Simulation summary

crystal  symmetry  system  method  remark  result
low-cristobalite SiO2(101) (single-silanol coverage: 4.9 nm⁻²)  -  band of the Hf-O stretch of OH bonded to Hf (mixed with the bend of OH bonded to Hf; 2 modes per cell) at the reacting site after the step Hf-O-H* + Zr(NMe2)4 → Hf-O-Zr(NMe2)3* + HNMe2 (earlier: HfCl4 binds at O-H and loses Cl as HCl, then H2O replaces the grafted group's Cl with OH, releasing HCl (three times)), in-plane cell area of 1.6 nm²  r2SCAN+rVV10  such values missed their lab check in r2SCAN+rVV10; the product may have lower forms; less sure, as it couples to atoms that were held  harmonic band position averaged over modes with intensities as weights 594 1/cm; harmonic wavenumber ν̃ of the deuterated analogue (D instead of H) 588 1/cm
otherwise H-covered Si(001)-2×1  -  band of the symmetric Ge-H stretch of GeH3 bonded to Ge (one mode per cell) at the reacting site after the step Ge2H6(g) → Ge2H5* + H* (at the two atoms of one dimer (bare Si and bare Si)), 2.4 nm² cell  r2SCAN+rVV10  the product may have lower forms  harmonic frequency 2126 1/cm; ν_anh (Morse estimate) 2049 1/cm; harmonic wavenumber ν̃ of the deuterated analogue (D instead of H) 1507 1/cm
H-terminated 4H-SiC(0001) (one H per surface Si atom)  -  band of the Si-H stretch of SiH bonded to three C (5 modes per cell) at the reacting site before the step Si-H* + Hf(NMe2)4 → Si-Hf(NMe2)3* + HNMe2, in-plane cell area of 1.0 nm²  r2SCAN+rVV10  -  harmonic band position averaged over modes with intensities as weights 2185 1/cm; ν_anh (Morse estimate) 2110 1/cm; harmonic wavenumber ν̃ of the deuterated analogue (D instead of H) 1572 1/cm
monoclinic ZrO2  P21/c  Ge on Zr's site next to N on O's site, charge +4, at a 3-fold site of O, C1 symmetry, local vibrational mode: the 2nd highest of 2, mainly a stretch of O-N  PBEsol at r2SCAN's lattice  its lab check passed, but had no case like this  harmonic vibrational frequency 1044 1/cm